First-principles data

r2SCAN meta-GGA gives HfMn₄B₂ (Cmmm, orthorhombic) an elastic tensor component C44 of 133 GPa, an elastic tensor component C55 of 147 GPa and an elastic tensor component C66 of 169 GPa. r2SCAN+U predicts that NiSeO4 (C2/c) has an elastic tensor component C44 of 12.1 GPa, an elastic tensor component C55 of 41.5 GPa, an elastic tensor component C66 of 28.4 GPa, an elastic tensor component C15 of -14.8 GPa, an elastic tensor component C25 of 17.4 GPa and an elastic tensor component C35 of -2.3 GPa. r2SCAN meta-GGA predicts that Pd2As2O7 (C2/m) has an elastic tensor component C46 of 34.6 GPa. r2SCAN meta-GGA gives HfCuZn₁₁ (C2/m, monoclinic) an elastic tensor component C11 of 173 GPa, an elastic tensor component C12 of 76.2 GPa, an elastic tensor component C13 of 74.5 GPa, an elastic tensor component C22 of 185 GPa, an elastic tensor component C23 of 85.2 GPa and an elastic tensor component C33 of 191 GPa. r2SCAN meta-GGA predicts that VCr₃Al (Cm, monoclinic) has an elastic tensor component C46 of 2.9 GPa. r2SCAN meta-GGA gives TaCo₂B₃ (Pnma, orthorhombic) an elastic tensor component C44 of 208 GPa, an elastic tensor component C55 of 196 GPa and an elastic tensor component C66 of 216 GPa. r2SCAN meta-GGA gives Ba(O₂)₃ (C2/c, monoclinic) an elastic tensor component C46 of -5.6 GPa. r2SCAN+rVV10 gives InSbSe (Cm, monoclinic) an elastic tensor component C11 of 26.6 GPa, an elastic tensor component C12 of 10.4 GPa, an elastic tensor component C13 of 12.7 GPa, an elastic tensor component C22 of 66.8 GPa, an elastic tensor component C23 of 15.1 GPa and an elastic tensor component C33 of 37.0 GPa. r2SCAN meta-GGA gives Y₃Rh₄In (R-3m, rhombohedral) an elastic tensor component C11 of 183 GPa, an elastic tensor component C12 of 99.5 GPa, an elastic tensor component C13 of 95.4 GPa, an elastic tensor component C33 of 188 GPa, an elastic tensor component C44 of 38.3 GPa and an elastic tensor component C14 of -5.6 GPa. r2SCAN meta-GGA gives TlBSe3 (Cc) an elastic tensor component C44 of 5.4 GPa, an elastic tensor component C55 of 13.7 GPa, an elastic tensor component C66 of 9.5 GPa, an elastic tensor component C15 of -5.8 GPa, an elastic tensor component C25 of 0.6 GPa and an elastic tensor component C35 of -16.5 GPa. r2SCAN meta-GGA gives Fe₂Pd₅ (C2/c, monoclinic) an elastic tensor component C46 of -16.5 GPa. r2SCAN meta-GGA predicts that SrPd8P2 (C2/m) has an elastic tensor component C11 of 180 GPa, an elastic tensor component C12 of 109 GPa, an elastic tensor component C13 of 126 GPa, an elastic tensor component C22 of 196 GPa, an elastic tensor component C23 of 109 GPa and an elastic tensor component C33 of 201 GPa. r2SCAN meta-GGA gives Sc3HfP4 (Cmmm) an elastic tensor component C44 of 64.9 GPa, an elastic tensor component C55 of 110 GPa and an elastic tensor component C66 of 64.9 GPa. r2SCAN+rVV10 predicts that CsAuTe (Pmma, orthorhombic) has an elastic tensor component C11 of 21.3 GPa, an elastic tensor component C12 of 12.2 GPa, an elastic tensor component C13 of 15.8 GPa, an elastic tensor component C22 of 25.3 GPa, an elastic tensor component C23 of 12.0 GPa and an elastic tensor component C33 of 25.4 GPa.